We ran hybrid DFT (HSE06) on the Be_Ga–Zr_Ga center in beta-gallium oxide (charge +1, spin 1/2, on the Ga site with 4 O at a mean 1.84 Å and the Ga site with 6 O at a mean 2.00 Å, about C1 symmetry, nucleus: Zr with 6 O at 2.02 to 2.16 Å, part of the defect, 4.69 Å from the atom with the most spin) (remark: the isotropic part is numerically unsure by about 3 MHz; the isotropic part lacks core polarization) and found that its ⁹¹Zr Fermi contact term A_iso is -0.05 MHz.
When interstitial H near the interface of HfO2/SiO2 on Si(001) (model 2) (0.6 Å into the Si from interface 4, the lower (001) face of Si against SiO2, bonded to 1 O at charge +1, bonded to 1 Hf + 1 Si at charge -1) is calculated with hybrid DFT (HSE06) (remark: one site in one model; this method missed its lab check), the isotropic Si-29 hyperfine coupling constant of the atom with the largest spin density, charge state 0 is -151.4 MHz.
We ran DFT (PBEsol) on the band of the C-H stretch of CH bonded to two C and Ru (the lower in wavenumber of 2 such; one mode per cell) at the reacting site after the step Ru(EtCp)2 → C14H17Ru* + H* (Ru(EtCp)2 dissociates at a C-H bond of an ethyl's CH3) on Ir(111) with 0.25 ML of O in fcc hollows, (2×2) (1.0 nm² surface cell) (remark: not checked against measurements; the product may have lower forms) and found that its absolute IR intensity A per cell (E-field perpendicular to the surface) is 0.6 km/mol.
We ran r²SCAN+rVV10 on an individual platinum atom adsorbed on the (111) surface of silver under an equibiaxial compressive strain of 3% and found that its shortest distance to an Ag atom at the most stable adsorption site is 2.57 angstrom, its height above the topmost atom of the clean surface at the most stable adsorption site is 1.93 angstrom, its q_Bader at the most stable adsorption site is -0.43 e and its adatom local spin magnetic moment, magnitude, by Hirshfeld analysis at the energetically most favourable site is 0.00 Bohr magnetons.
We ran DFT (r2SCAN) on the recoil ejection of I from the surface of Si(100)-(2×1), with one H on each dimer atom, then modified (H replaced by I: 0.8 per nm²) (kick along the outward normal to the I atom, which has 1 I-Si bond to the surface and is outermost, 1.18 nm² cell at 0 K) (remark: Bader's method divides the host's own bonds unreliably) and found that its mean Bader charge on the bonded Si neighbors before the kick is 0.34 e.
We ran DFT (r2SCAN) on the V_N–O complex in divanadium nitride (V₂N) (space group P3̄1m, #162) (lowest in energy of the symmetry-distinct N sites) (remark: not checked against measurements; includes the vacancy's move to another kind of site) and found that its base-10 logarithm of the number of vacancies per host atom needed to bind half of the oxygen atoms at 100 °C is -28.4, its base-10 logarithm of the number of vacancies per host atom needed to bind half of the oxygen atoms at 400 °C is -15.7 and its base-10 logarithm of the number of vacancies per host atom needed to bind half of the oxygen atoms at 800 °C is -9.8.
When the reaction Ru(C2H5)Cp(CO)2* → Ru(C2H5)(CO)2* + (Cp)* on Ru(10-15) precovered with 11.8 H per nm² (supercell area of 1.69 nm²) is calculated with rev-vdW-DF2 (remark: this method missed its lab check on clean surfaces' barriers; the barrier may be too high, as the path starts above the reactants' lowest state; DFT didn't follow the whole path), the forward barrier E_a,fwd, referenced to the adsorbed reactant is 1.03 eV and the TS energy vs. gas-phase reactant is -1.02 eV.
We ran r²SCAN+rVV10 on the etch step CCl4(g) → CCl3 (on 2 Al) + Cl (on 1 Al), where the CCl3 is held only through its Cl, with no bond from its C to the surface (CCl4 breaking its C-Cl bond) on bare AlN(10-10) (0.93 nm² cell) (remark: not checked against measurements; a far lower form of the product probably exists) and found that its energy of the product state with respect to the non-interacting reactants is -1.45 eV.
When Re_6/TaC(100) (clean surface) (lowest-energy structure found, unreacted with the surface) is calculated with DFT (PBEsol) (remark: the same calculation in r2SCAN+rVV10 missed its lab check), the island binding energy per atom with respect to well-separated adatoms (> 0 if bound) is 2.09 eV, the energy to remove one atom from the cluster as an isolated adatom is 2.27 eV, the energy per metal atom referenced to the bulk phase of the metal is 1.63 eV, the energy released per atom on forming the adsorbed cluster from free gas-phase atoms (positive if exothermic) is 7.15 eV, the reaction energy for dissociation into adsorbed fragments of 4 and 2 atoms is 2.24 eV and the reaction energy for dissociation into adsorbed fragments of 3 and 3 atoms is 3.75 eV.
When Ge on Zr's site next to N on O's site in monoclinic ZrO2 (space group P21/c) (in its lowest form at each charge) is calculated with DD-r²SCAN (remark: not checked against measurements), the minimum principal component of the elastic dipole tensor, charge state +1, Fermi level at the valence band maximum (positive for expansion) is -5.2 eV, the middle of the three eigenvalues of the elastic dipole P, charge state q = +1, Fermi level pinned at the VBM, P > 0 for expansion is -3.3 eV and the highest principal component of the elastic dipole tensor, P_max (charge state +1, Fermi level at the valence band maximum, positive for expansion of the host) is 1.9 eV.
We ran r²SCAN on HSE06 geometries on the N_O–Zn_Sn center in rutile tin dioxide (space group P4₂/mnm, #136) (charge 0, spin 1/2, about C1 symmetry, nucleus: Sn with 6 O at 2.02 to 2.27 Å, 3.12 Å from the atom with the most spin) and found that its atomic spin population (Voronoi partitioning) is 0.011 electrons.
We ran r²SCAN on HSE06 geometries on the As_Si–Hf_Si center in alpha-quartz silica (space group P3₂21, #154) (charge 0, spin 1/2, about C1 symmetry, nucleus: O with 1 Si at 1.63 Å and 1 As at 1.75 Å, 1.75 Å from the atom with the most spin) (remark: this charge is never the stable one) and found that its ¹⁷O C_Q is -7.20 MHz and its atomic spin population (Voronoi partitioning) is 0.054 electrons.
We ran r²SCAN+rVV10 + harmonic transition-state theory on rescaled r²SCAN geometries and vibrations on Fᵢ diffusion in hafnium (Hf) (space group P6₃/mmc, #194) (slowest diffusion direction, almost isotropic) (remark: not checked against measurements) and found that its base-10 logarithm of the diffusivity D (m²/s) at 100 °C is -27.2, its base-10 logarithm of the diffusivity D (m²/s) at 400 °C is -18.0, its base-10 logarithm of the diffusivity D (m²/s) at 800 °C is -13.7, its diffusion E_a (local Arrhenius slope, 400 °C) is 1.53 eV and its log10 of the diffusion pre-exponential factor D_0 (m²/s) at 400 °C is -6.5.
We ran hybrid DFT (HSE06) on the point defect Ta_Al in α-alumina (charge -1, spin 3/2, about C3 symmetry, nucleus: O with 4 Al at 1.85 to 2.00 Å, 3.23 Å from the atom with the most spin, mean of 3 alike) and found that its isotropic ¹⁷O hyperfine constant A_iso is -1.90 MHz, its ¹⁷O anisotropic hfi parameter (A∥ − a)/2 is -0.51 MHz, its ¹⁷O C_Q is 2.29 MHz, its quadrupole asymmetry parameter is 0.47, its atomic spin population (Voronoi partitioning) is 0.016 electrons and its atomic s spin population ρ_s (PAW sphere) is 0.001 electrons.
We ran HSE06 ΔSCF on r²SCAN geometries on an O atom (neighbours Zn at 1.84 Å (which has 4 O), Ga at 1.87 Å (4 O), In at 2.16 Å (6 O); 2.16 Å from the defect) at an O vacancy (charge +2; the missing O was bonded to 1 In, 1 Ga and 1 Zn; nearest metals In at 2.1 Å, Ga at 2.1 Å, Zn at 2.4 Å, In at 3.2 Å and Ga at 3.3 Å) in amorphous In-Ga-Zn oxide (In:Ga:Zn = 3:1:1) (remark: not checked against measurements; a learned potential made the glass; without the cell's charged background, about 0.2 eV higher per unit of positive charge) and found that its O 1s core-level binding energy shift relative to the O average in the defect-free film is 0.29 eV.
We ran r²SCAN+rVV10 on Nb(110) with adsorbed SiH₂Cl₂ and no other surface species or termination layer (adsorbed as the whole molecule, 0.81 per square nanometre) (remark: at best metastable, as a reacted form is lower in r2SCAN+rVV10) and found that its shortest Si(adsorbate)-Nb(surface) bond length is 2.52 angstrom, its shortest Cl(adsorbate)-Nb(surface) bond length is 2.76 angstrom, its shortest H(adsorbate)-Nb(surface) bond length is 1.93 angstrom, its largest Δr(Si–H) upon adsorption is 0.178 angstrom and its largest Δr(Si–Cl) upon adsorption is 0.153 angstrom.